First-principles data

Calculations on the Ru-Ir compound RuIr3 (#123) with SG4 yield a DOS within ~0.4 eV of E_F of 0.904 states/eV per atom.
Calculations on As substituting for Sb in Ba6PtSb2 (P31m) (1 in 6) with MACE-MPA-0 (machine-learned potential) yield an energy of substitution of 0.1 eV.
Calculations on KYTe4 (P4/nbm) with hybrid DFT (HSE06) yield a calculated band gap of 0.7 eV.
Calculations on a (001)-oriented film of Sc-Ni-Al compound ScNiAl2 (around 13 angstroms thick, outermost aluminum swapped out for gallium) with DFT-LDA yield a workfunction of 4.5 eV.
With DFT (PBEsol), we obtain for Sr2Sb2O2S3 (#12) a volume of 21 Å³/atom.
With hybrid DFT (HSE06), we obtain for the strontium magnesium fluoride SrMg2F6 (#162) a calculated band gap of 9.4 eV.
Calculations on the (101) facet of praseodymium silver antimonide PrAgSb2 (#129) (4.0 Å thick film) with DFT (PBEsol) yield a workfunction of 4.4 eV.
With MACE-MPA-0 (machine-learned potential), we obtain for the Ir-Rh-Co compound IrRh5Co8 (#5) an incompressibility of 231 GPa.
With hybrid DFT (HSE06), we obtain for a neutral Zr vacancy in HfZrTa2Ge2 (I4mm) (30-atom cell) a DOS within ~0.4 eV of E_F of 0.443 states/eV per atom.
Calculations on the Zr-V-Co-Cu compound Zr2VCoCu2 (#12) with DFT (PBEsol) yield a v_L (polycrystal) of 5.566 km/s, a transverse elastic wave velocity in the polycrystal of 2.840 km/s and a Debye temperature derived from elastic moduli of 388.1 K.
Calculations on the (11-20) facet of hafnium indium nitride Hf6InN (#148) (12.6 Å thick film) with DFT-LDA yield a workfunction of 3.8 eV.
Calculations on a (110)-oriented film of Hf-Au compound Hf2Au3 (~7 Å thick) with DFT-LDA yield a DOS within ~0.2 eV of E_F of 0.881 states/eV per atom.
With SOGGA11, we obtain for a Sb-for-Se substitution (site 2 of 2) in LaLuCu2O2Se2 (#99) (1 in every 8 substituted) (remark: doubtful: it includes the strain energy of another functional's geometry) an energy of substitution of 2.1 eV.
With DFT-LDA, we obtain for a neutral Al monovacancy (site 5 of 6) in scandium gallium aluminum nitride ScGaAl6N8 (#6) (32-atom simulation cell) (remark: doubtful: the moment doesn't fit the electron count, so bands are partly filled on this k-mesh) a total magnetization of the cell of 1.375 μ_B and a maximum spin magnetic moment on a single atom of 0.233 μ_B.
With PET-OMat-S (machine-learned potential), we obtain for CuCoTiSe4 (Imma) a formation energy per atom of -0.6 eV/atom.
With hybrid DFT (HSE06), we obtain for the (11-20) surface of NbAu2 (P6/mmm) (6.9 Å film) a DOS within ~0.2 eV of E_F of 0.653 states/eV per atom.
With DFT (PBEsol), we obtain for neutral antisite Hf on the In sublattice in Hf-Pd-In compound Hf6PdIn2 (#189) (27-atom simulation cell) a DOS within ~0.4 eV of E_F of 0.918 states/eV per atom.
With hybrid DFT (HSE06), we obtain for the (100) facet of Ta-Ir-Cu compound TaIr2Cu (#139) (4.0 Å thick film) a workfunction of 5.0 eV.
Calculations on a Ta-for-Hf substitution (14-fold site) in hafnium cobalt phosphide Hf6CoP2 (#157) (1 in every 18 substituted) with PET-OMAD-S (machine-learned potential) yield an energy of substitution of 0.1 eV.
With HSE03, we obtain for the (101) facet of Zr-Co-Pt compound Zr4CoPt (#124) (6.2 Å thick film) a calculated band gap of 0.0 eV.
Calculations on C substituting for As (site 3 of 3) in Ga2AlAs3 (Cc) (1 in 24) with MS-PBEl yield a calculated largest eigenvalue gap in the neighborhood of the Fermi level of 1.162 eV and a calculated highest occupied to lowest unoccupied eigenvalue gap of 0.000 eV.
Calculations on the calcium platinum phosphide CaPt3P (#107) with HSEsol+SOC yield a DOS within ~0.2 eV of E_F of 0.486 states/eV per atom.
Calculations on the (10-10) facet of Pt-Ni-Al compound Pt2NiAl4 (#166) (3.6 Å thick film) with HISS yield a calculated band gap of 0.0 eV.
Calculations on the (010) surface of InGa2AsSb2 (Cm) (4.3 Å film) with HSEsol yield a calculated band gap of 1.7 eV.